First-principles data

r²SCAN run on MoPd6Au (space group P4/mmm), 197Au Mössbauer spectrum finished: quadrupole splitting ΔE_Q of Au = 0.57 mm/s, EFG tensor eigenvalue V_zz for Au = 5.40 ×10²¹ V/m², asymmetry parameter of the electric field gradient at Au = 0.00